| Crystal | Case | Method | Remark | ¹⁷⁷Hf A-tensor eigenvalue of smallest magnitude [MHz] | ¹⁷⁷Hf principal hyperfine coupling constant (middle by magnitude) [MHz] | ¹⁷⁷Hf principal hyperfine coupling constant (largest in magnitude) [MHz] |
|---|---|---|---|---|---|---|
| baddeleyite-type HfO$_2$ | ($\mathrm{W_{Hf}}$ + $\mathrm{Sc_{Hf}}$) complex, charge 0, spin 1/2, about C1 symmetry, nucleus: Hf with 7 O at 2.04 to 2.29 Å, 3.39 Å from the atom with the most spin | DFT-HSE06 | hardly checked against measurements for such a metal; the isotropic part lacks core polarization | 5.36 | 6.04 | 7.90 |